DFT results

ZnBeTe2 in R3m, temperature: 300 / Boltzmann equation in PET-MAD, on a structure that the potential relaxed and DFT didn't / mean lattice thermal conductivity at 300 K by the Boltzmann equation in a learned potential: 23.47 W/(m K) / lattice thermal conductivity in its best direction at 300 K by the Boltzmann equation in a learned potential: 24.21 W/(m K) / lattice thermal conductivity in its worst direction at 300 K by the Boltzmann equation in a learned potential: 21.98 W/(m K) / ratio of the best direction's lattice thermal conductivity to the worst's at 300 K by the Boltzmann equation in a learned potential: 1.10 / mean lattice thermal conductivity with one isotope of each element at 300 K by the Boltzmann equation in a learned potential: 25.10 W/(m K) / mean width of the phonons, as a share of their frequency, at 300 K by the Boltzmann equation in a learned potential: 0.70 %
β-Mg3As2 in P-3m1, temperature: 300 / Boltzmann equation in PET-MAD, on a structure that the potential relaxed and DFT didn't / mean lattice thermal conductivity at 300 K by the Boltzmann equation in a learned potential: 2.40 W/(m K) / lattice thermal conductivity in its best direction at 300 K by the Boltzmann equation in a learned potential: 2.46 W/(m K) / lattice thermal conductivity in its worst direction at 300 K by the Boltzmann equation in a learned potential: 2.38 W/(m K) / ratio of the best direction's lattice thermal conductivity to the worst's at 300 K by the Boltzmann equation in a learned potential: 1.03 / mean lattice thermal conductivity with one isotope of each element at 300 K by the Boltzmann equation in a learned potential: 2.43 W/(m K) / mean width of the phonons, as a share of their frequency, at 300 K by the Boltzmann equation in a learned potential: 3.69 %
HgAl4As4Te in Imm2, temperature: 300 / Boltzmann equation in PET-MAD, on a structure that the potential relaxed and DFT didn't / mean lattice thermal conductivity at 300 K by the Boltzmann equation in a learned potential: 2.66 W/(m K) / lattice thermal conductivity in its best direction at 300 K by the Boltzmann equation in a learned potential: 3.88 W/(m K) / lattice thermal conductivity in its worst direction at 300 K by the Boltzmann equation in a learned potential: 0.98 W/(m K) / ratio of the best direction's lattice thermal conductivity to the worst's at 300 K by the Boltzmann equation in a learned potential: 3.98 / mean lattice thermal conductivity with one isotope of each element at 300 K by the Boltzmann equation in a learned potential: 2.67 W/(m K) / mean width of the phonons, as a share of their frequency, at 300 K by the Boltzmann equation in a learned potential: 2.74 %
GeSi2N4 in Pm, temperature: 300 / Boltzmann equation in PET-MAD, on a structure that the potential relaxed and DFT didn't / mean lattice thermal conductivity at 300 K by the Boltzmann equation in a learned potential: 76.86 W/(m K) / mean lattice thermal conductivity with one isotope of each element at 300 K by the Boltzmann equation in a learned potential: 85.37 W/(m K) / mean width of the phonons, as a share of their frequency, at 300 K by the Boltzmann equation in a learned potential: 0.20 % / share of the lattice thermal conductivity that is tunnelling between modes at 300 K by the Boltzmann equation in a learned potential: 0.00 % / share of the heat-carrying phonons' scattering that is by four-phonon collisions at 300 K by the Boltzmann equation in a learned potential: 3.0 % / free path beyond which half of the heat is carried at 300 K by the Boltzmann equation in a learned potential: 177.3 nm
ZnGa3GeP5 in P1, temperature: 300 / Boltzmann equation in PET-MAD, on a structure that the potential relaxed and DFT didn't / mean lattice thermal conductivity at 300 K by the Boltzmann equation in a learned potential: 50.33 W/(m K) / lattice thermal conductivity in its best direction at 300 K by the Boltzmann equation in a learned potential: 51.46 W/(m K) / lattice thermal conductivity in its worst direction at 300 K by the Boltzmann equation in a learned potential: 49.33 W/(m K) / ratio of the best direction's lattice thermal conductivity to the worst's at 300 K by the Boltzmann equation in a learned potential: 1.04 / mean lattice thermal conductivity with one isotope of each element at 300 K by the Boltzmann equation in a learned potential: 54.62 W/(m K) / mean width of the phonons, as a share of their frequency, at 300 K by the Boltzmann equation in a learned potential: 0.70 %
Zn3BeSe4 in P-4m2, temperature: 300 / Boltzmann equation in PET-MAD, on a structure that the potential relaxed and DFT didn't / mean lattice thermal conductivity at 300 K by the Boltzmann equation in a learned potential: 16.22 W/(m K) / lattice thermal conductivity in its best direction at 300 K by the Boltzmann equation in a learned potential: 17.31 W/(m K) / lattice thermal conductivity in its worst direction at 300 K by the Boltzmann equation in a learned potential: 14.04 W/(m K) / ratio of the best direction's lattice thermal conductivity to the worst's at 300 K by the Boltzmann equation in a learned potential: 1.23 / mean lattice thermal conductivity with one isotope of each element at 300 K by the Boltzmann equation in a learned potential: 17.18 W/(m K) / mean width of the phonons, as a share of their frequency, at 300 K by the Boltzmann equation in a learned potential: 0.82 %
CsAlTiSiO6 in I41/a, temperature: 300 / Boltzmann equation in PET-MAD, on a structure that the potential relaxed and DFT didn't / mean lattice thermal conductivity at 300 K by the Boltzmann equation in a learned potential: 1.10 W/(m K) / lattice thermal conductivity in its best direction at 300 K by the Boltzmann equation in a learned potential: 1.12 W/(m K) / lattice thermal conductivity in its worst direction at 300 K by the Boltzmann equation in a learned potential: 1.09 W/(m K) / ratio of the best direction's lattice thermal conductivity to the worst's at 300 K by the Boltzmann equation in a learned potential: 1.02 / mean lattice thermal conductivity with one isotope of each element at 300 K by the Boltzmann equation in a learned potential: 1.10 W/(m K) / mean width of the phonons, as a share of their frequency, at 300 K by the Boltzmann equation in a learned potential: 7.37 %
SrV4O9 in P4/n, temperature: 300 / Boltzmann equation in PET-OMat, on a structure that the potential relaxed and DFT didn't / mean lattice thermal conductivity at 300 K by the Boltzmann equation in a learned potential: 4.83 W/(m K) / lattice thermal conductivity in its best direction at 300 K by the Boltzmann equation in a learned potential: 5.84 W/(m K) / lattice thermal conductivity in its worst direction at 300 K by the Boltzmann equation in a learned potential: 2.82 W/(m K) / ratio of the best direction's lattice thermal conductivity to the worst's at 300 K by the Boltzmann equation in a learned potential: 2.07 / mean lattice thermal conductivity with one isotope of each element at 300 K by the Boltzmann equation in a learned potential: 4.85 W/(m K) / mean width of the phonons, as a share of their frequency, at 300 K by the Boltzmann equation in a learned potential: 1.43 %
ordered Hg0.25Cd0.75Sb0.75As0.5P0.75 in P21, temperature: 300 / Boltzmann equation in PET-MAD, on a structure that the potential relaxed and DFT didn't / mean lattice thermal conductivity at 300 K by the Boltzmann equation in a learned potential: 0.99 W/(m K) / lattice thermal conductivity in its best direction at 300 K by the Boltzmann equation in a learned potential: 1.09 W/(m K) / lattice thermal conductivity in its worst direction at 300 K by the Boltzmann equation in a learned potential: 0.88 W/(m K) / ratio of the best direction's lattice thermal conductivity to the worst's at 300 K by the Boltzmann equation in a learned potential: 1.23 / mean lattice thermal conductivity with one isotope of each element at 300 K by the Boltzmann equation in a learned potential: 0.99 W/(m K) / mean width of the phonons, as a share of their frequency, at 300 K by the Boltzmann equation in a learned potential: 2.20 %
La3Sc2Al3O12 in Ia-3d, temperature: 300 / Boltzmann equation in PET-MAD, on a structure that the potential relaxed and DFT didn't / mean lattice thermal conductivity at 300 K by the Boltzmann equation in a learned potential: 7.70 W/(m K) / lattice thermal conductivity in its best direction at 300 K by the Boltzmann equation in a learned potential: 7.70 W/(m K) / lattice thermal conductivity in its worst direction at 300 K by the Boltzmann equation in a learned potential: 7.70 W/(m K) / ratio of the best direction's lattice thermal conductivity to the worst's at 300 K by the Boltzmann equation in a learned potential: 1.00 / mean lattice thermal conductivity with one isotope of each element at 300 K by the Boltzmann equation in a learned potential: 7.70 W/(m K) / mean width of the phonons, as a share of their frequency, at 300 K by the Boltzmann equation in a learned potential: 1.24 %
NiGaAlO4 in Imma, temperature: 300 / Boltzmann equation in PET-OMat, on a structure that the potential relaxed and DFT didn't / mean lattice thermal conductivity at 300 K by the Boltzmann equation in a learned potential: 33.12 W/(m K) / lattice thermal conductivity in its best direction at 300 K by the Boltzmann equation in a learned potential: 34.70 W/(m K) / lattice thermal conductivity in its worst direction at 300 K by the Boltzmann equation in a learned potential: 31.07 W/(m K) / ratio of the best direction's lattice thermal conductivity to the worst's at 300 K by the Boltzmann equation in a learned potential: 1.12 / mean lattice thermal conductivity with one isotope of each element at 300 K by the Boltzmann equation in a learned potential: 33.80 W/(m K) / mean width of the phonons, as a share of their frequency, at 300 K by the Boltzmann equation in a learned potential: 0.81 %
GeSi2N2 in Cmc21, temperature: 300 / Boltzmann equation in PET-MAD, on a structure that the potential relaxed and DFT didn't / mean lattice thermal conductivity at 300 K by the Boltzmann equation in a learned potential: 36.16 W/(m K) / lattice thermal conductivity in its best direction at 300 K by the Boltzmann equation in a learned potential: 47.22 W/(m K) / lattice thermal conductivity in its worst direction at 300 K by the Boltzmann equation in a learned potential: 23.60 W/(m K) / ratio of the best direction's lattice thermal conductivity to the worst's at 300 K by the Boltzmann equation in a learned potential: 2.00 / mean lattice thermal conductivity with one isotope of each element at 300 K by the Boltzmann equation in a learned potential: 39.12 W/(m K) / mean width of the phonons, as a share of their frequency, at 300 K by the Boltzmann equation in a learned potential: 0.40 %
Ag2ZnGeSe4 in I-4, temperature: 300 / Boltzmann equation in PET-MAD, on a structure that the potential relaxed and DFT didn't / mean lattice thermal conductivity at 300 K by the Boltzmann equation in a learned potential: 0.61 W/(m K) / lattice thermal conductivity in its best direction at 300 K by the Boltzmann equation in a learned potential: 0.64 W/(m K) / lattice thermal conductivity in its worst direction at 300 K by the Boltzmann equation in a learned potential: 0.54 W/(m K) / ratio of the best direction's lattice thermal conductivity to the worst's at 300 K by the Boltzmann equation in a learned potential: 1.18 / mean lattice thermal conductivity with one isotope of each element at 300 K by the Boltzmann equation in a learned potential: 0.61 W/(m K) / mean width of the phonons, as a share of their frequency, at 300 K by the Boltzmann equation in a learned potential: 6.12 %
AgMnO2 in C2/m, temperature: 300, grain: 50 / Boltzmann equation in PET-OMat, on a structure that the potential relaxed and DFT didn't / mean lattice thermal conductivity at 300 K by the Boltzmann equation in a learned potential: 20.96 W/(m K) / lattice thermal conductivity in its best direction at 300 K by the Boltzmann equation in a learned potential: 29.01 W/(m K) / lattice thermal conductivity in its worst direction at 300 K by the Boltzmann equation in a learned potential: 9.00 W/(m K) / ratio of the best direction's lattice thermal conductivity to the worst's at 300 K by the Boltzmann equation in a learned potential: 3.22 / mean lattice thermal conductivity with one isotope of each element at 300 K by the Boltzmann equation in a learned potential: 21.16 W/(m K) / mean width of the phonons, as a share of their frequency, at 300 K by the Boltzmann equation in a learned potential: 2.42 %
TiGe2O6 in P42/mnm, temperature: 300 / Boltzmann equation in PET-MAD, on a structure that the potential relaxed and DFT didn't / mean lattice thermal conductivity at 300 K by the Boltzmann equation in a learned potential: 19.84 W/(m K) / lattice thermal conductivity in its best direction at 300 K by the Boltzmann equation in a learned potential: 23.95 W/(m K) / lattice thermal conductivity in its worst direction at 300 K by the Boltzmann equation in a learned potential: 17.79 W/(m K) / ratio of the best direction's lattice thermal conductivity to the worst's at 300 K by the Boltzmann equation in a learned potential: 1.35 / mean lattice thermal conductivity with one isotope of each element at 300 K by the Boltzmann equation in a learned potential: 20.27 W/(m K) / mean width of the phonons, as a share of their frequency, at 300 K by the Boltzmann equation in a learned potential: 1.50 %
Sc10C3Se9 in C2/m, temperature: 300 / Boltzmann equation in PET-MAD, on a structure that the potential relaxed and DFT didn't / mean lattice thermal conductivity at 300 K by the Boltzmann equation in a learned potential: 3.44 W/(m K) / lattice thermal conductivity in its best direction at 300 K by the Boltzmann equation in a learned potential: 3.83 W/(m K) / lattice thermal conductivity in its worst direction at 300 K by the Boltzmann equation in a learned potential: 3.10 W/(m K) / ratio of the best direction's lattice thermal conductivity to the worst's at 300 K by the Boltzmann equation in a learned potential: 1.24 / mean lattice thermal conductivity with one isotope of each element at 300 K by the Boltzmann equation in a learned potential: 3.49 W/(m K) / mean width of the phonons, as a share of their frequency, at 300 K by the Boltzmann equation in a learned potential: 2.10 %
bixbyite-type Al2O3, temperature: 300, grain: 20 / Boltzmann equation in PET-MAD, on a structure that the potential relaxed and DFT didn't / mean lattice thermal conductivity at 300 K by the Boltzmann equation in a learned potential: 18.09 W/(m K) / lattice thermal conductivity in its best direction at 300 K by the Boltzmann equation in a learned potential: 18.09 W/(m K) / lattice thermal conductivity in its worst direction at 300 K by the Boltzmann equation in a learned potential: 18.09 W/(m K) / ratio of the best direction's lattice thermal conductivity to the worst's at 300 K by the Boltzmann equation in a learned potential: 1.00 / mean lattice thermal conductivity with one isotope of each element at 300 K by the Boltzmann equation in a learned potential: 18.10 W/(m K) / mean width of the phonons, as a share of their frequency, at 300 K by the Boltzmann equation in a learned potential: 1.18 %; vs measured: Al2O3 (R-3c): thermal conductivity 29 W/(m K) (99% alumina)
chalcopyrite CdSiAs2, temperature: 300, grain: 50 / Boltzmann equation in PET-MAD, on a structure that the potential relaxed and DFT didn't / mean lattice thermal conductivity at 300 K by the Boltzmann equation in a learned potential: 8.66 W/(m K) / lattice thermal conductivity in its best direction at 300 K by the Boltzmann equation in a learned potential: 8.83 W/(m K) / lattice thermal conductivity in its worst direction at 300 K by the Boltzmann equation in a learned potential: 8.31 W/(m K) / ratio of the best direction's lattice thermal conductivity to the worst's at 300 K by the Boltzmann equation in a learned potential: 1.06 / mean lattice thermal conductivity with one isotope of each element at 300 K by the Boltzmann equation in a learned potential: 8.79 W/(m K) / mean width of the phonons, as a share of their frequency, at 300 K by the Boltzmann equation in a learned potential: 0.90 %
MnGeB2O6 in P-31c, temperature: 300 / Boltzmann equation in PET-OMat, on a structure that the potential relaxed and DFT didn't / mean lattice thermal conductivity at 300 K by the Boltzmann equation in a learned potential: 8.22 W/(m K) / lattice thermal conductivity in its best direction at 300 K by the Boltzmann equation in a learned potential: 9.30 W/(m K) / lattice thermal conductivity in its worst direction at 300 K by the Boltzmann equation in a learned potential: 6.06 W/(m K) / ratio of the best direction's lattice thermal conductivity to the worst's at 300 K by the Boltzmann equation in a learned potential: 1.54 / mean lattice thermal conductivity with one isotope of each element at 300 K by the Boltzmann equation in a learned potential: 8.34 W/(m K) / mean width of the phonons, as a share of their frequency, at 300 K by the Boltzmann equation in a learned potential: 1.33 %
RbBaBi in Pnma, temperature: 300 / Boltzmann equation in PET-MAD, on a structure that the potential relaxed and DFT didn't / mean lattice thermal conductivity at 300 K by the Boltzmann equation in a learned potential: 0.70 W/(m K) / lattice thermal conductivity in its best direction at 300 K by the Boltzmann equation in a learned potential: 0.80 W/(m K) / lattice thermal conductivity in its worst direction at 300 K by the Boltzmann equation in a learned potential: 0.56 W/(m K) / ratio of the best direction's lattice thermal conductivity to the worst's at 300 K by the Boltzmann equation in a learned potential: 1.43 / mean lattice thermal conductivity with one isotope of each element at 300 K by the Boltzmann equation in a learned potential: 0.70 W/(m K) / mean width of the phonons, as a share of their frequency, at 300 K by the Boltzmann equation in a learned potential: 1.99 %
MgBeCo4O8 in F-43m, temperature: 300 / Boltzmann equation in PET-MAD, on a structure that the potential relaxed and DFT didn't / mean lattice thermal conductivity at 300 K by the Boltzmann equation in a learned potential: 28.52 W/(m K) / lattice thermal conductivity in its best direction at 300 K by the Boltzmann equation in a learned potential: 28.52 W/(m K) / lattice thermal conductivity in its worst direction at 300 K by the Boltzmann equation in a learned potential: 28.52 W/(m K) / ratio of the best direction's lattice thermal conductivity to the worst's at 300 K by the Boltzmann equation in a learned potential: 1.00 / mean lattice thermal conductivity with one isotope of each element at 300 K by the Boltzmann equation in a learned potential: 28.77 W/(m K) / mean width of the phonons, as a share of their frequency, at 300 K by the Boltzmann equation in a learned potential: 0.60 %
CaMgS2 in R-3m, temperature: 300 / Boltzmann equation in PET-MAD, on a structure that the potential relaxed and DFT didn't / mean lattice thermal conductivity at 300 K by the Boltzmann equation in a learned potential: 9.86 W/(m K) / lattice thermal conductivity in its best direction at 300 K by the Boltzmann equation in a learned potential: 11.15 W/(m K) / lattice thermal conductivity in its worst direction at 300 K by the Boltzmann equation in a learned potential: 9.21 W/(m K) / ratio of the best direction's lattice thermal conductivity to the worst's at 300 K by the Boltzmann equation in a learned potential: 1.21 / mean lattice thermal conductivity with one isotope of each element at 300 K by the Boltzmann equation in a learned potential: 10.24 W/(m K) / mean width of the phonons, as a share of their frequency, at 300 K by the Boltzmann equation in a learned potential: 1.32 %
MgPtO3 in R3c, temperature: 300 / Boltzmann equation in PET-MAD, on a structure that the potential relaxed and DFT didn't / mean lattice thermal conductivity at 300 K by the Boltzmann equation in a learned potential: 40.01 W/(m K) / lattice thermal conductivity in its best direction at 300 K by the Boltzmann equation in a learned potential: 45.05 W/(m K) / lattice thermal conductivity in its worst direction at 300 K by the Boltzmann equation in a learned potential: 37.49 W/(m K) / ratio of the best direction's lattice thermal conductivity to the worst's at 300 K by the Boltzmann equation in a learned potential: 1.20 / mean lattice thermal conductivity with one isotope of each element at 300 K by the Boltzmann equation in a learned potential: 40.65 W/(m K) / mean width of the phonons, as a share of their frequency, at 300 K by the Boltzmann equation in a learned potential: 0.60 %
La2Pt2O7 in Fd-3m, temperature: 300 / Boltzmann equation in PET-MAD, on a structure that the potential relaxed and DFT didn't / mean lattice thermal conductivity at 300 K by the Boltzmann equation in a learned potential: 14.26 W/(m K) / lattice thermal conductivity in its best direction at 300 K by the Boltzmann equation in a learned potential: 14.26 W/(m K) / lattice thermal conductivity in its worst direction at 300 K by the Boltzmann equation in a learned potential: 14.26 W/(m K) / ratio of the best direction's lattice thermal conductivity to the worst's at 300 K by the Boltzmann equation in a learned potential: 1.00 / mean lattice thermal conductivity with one isotope of each element at 300 K by the Boltzmann equation in a learned potential: 14.29 W/(m K) / mean width of the phonons, as a share of their frequency, at 300 K by the Boltzmann equation in a learned potential: 1.23 %